At the ωB97M-V//ωB97X-D3(BJ) level, the gas-phase dissociative electron attachment e⁻ + B(vinyl)Cl2 → B(vinyl)Cl + Cl⁻ (remark: not checked against measurements) shows a thermodynamic threshold energy at 0 K of 1.72 eV.
At the ωB97M-V//ωB97X-D3(BJ) level, the gas-phase dissociative ionization e⁻ + SbH2(SMe) → SbH(SMe) + H⁺ + 2 e⁻ (remark: not checked against measurements) shows a thermodynamic threshold energy at 0 K of 16.10 eV.
At the r²SCAN-D4//ωB97X-D3(BJ) level, the gas-phase dissociative ionization e⁻ + ZrCl3(NHMe) → ZrCl2(NHMe)⁺ + Cl + 2 e⁻ (remark: not checked against measurements) shows a thermodynamic threshold energy at 0 K of 11.90 eV.
According to ωB97M-V//ωB97X-D3(BJ), the gas-phase dissociative ionization e⁻ + Pd(allyl)(NH2) → Pd(NH2) + allyl⁺ + 2 e⁻ (remark: not checked against measurements; unsure, as CCSD(T) disagrees) has a thermodynamic threshold energy at 0 K of 10.52 eV.
According to CCSD(T)//ωB97X-D3(BJ), the gas-phase ion-pair formation e⁻ + ZrCpCl → ZrCp⁺ + Cl⁻ + e⁻ (remark: not checked against measurements) has a thermodynamic threshold energy at 0 K of 7.58 eV.
At the PBE0-D3(BJ)//ωB97X-D3(BJ) level, the gas-phase ion-pair process e⁻ + AlCl(NH$_{2}$) → AlCl⁺ + NH$_{2}$⁻ + e⁻ (remark: not checked against measurements) shows a thermodynamic threshold energy at 0 K of 11.11 eV.
At the CCSD(T)//ωB97X-D3(BJ) level, dissociative electron capture by Pd(O$_{2}$CH) to form Pd + O$_{2}$CH⁻ in the gas phase (remark: not checked against measurements) shows a thermodynamic threshold energy at 0 K of -0.40 eV.
At the PBE0-D3(BJ)//ωB97X-D3(BJ) level, the gas-phase dissociative electron attachment e⁻ + styrene → C8H7⁻ (SMILES [CH]=Cc1ccccc1) + H (remark: not checked against measurements) shows a thermodynamic threshold energy at 0 K of 3.48 eV.
According to B2GP-PLYP-D3(BJ)//ωB97X-D3(BJ), the gas-phase dissociative electron attachment e⁻ + GaMe2(AsH3) → GaMe(AsH3) + CH3⁻ (remark: not checked against measurements) has a thermodynamic threshold energy at 0 K of 1.54 eV.
According to ωB97M-V//ωB97X-D3(BJ), the gas-phase ion-pair formation e⁻ + CF3SO3H → CF3SO2⁺ (as loosely held pieces) + OH⁻ + e⁻ (parent molecule: trifluoromethanesulfonic acid) (remark: not checked against measurements) has a thermodynamic threshold energy at 0 K of 11.40 eV.
According to r²SCAN-D4//ωB97X-D3(BJ), the gas-phase dissociative electron attachment e⁻ + AsO2(OH) → AsO2 + OH⁻ (remark: not checked against measurements) has a thermodynamic threshold energy at 0 K of 1.37 eV.
According to B2GP-PLYP-D3(BJ)//ωB97X-D3(BJ), the gas-phase dissociative electron attachment e⁻ + AuCl(PMe3) → Au(PMe3)⁻ (as loosely held pieces) + Cl (remark: not checked against measurements) has a thermodynamic threshold energy at 0 K of 3.51 eV.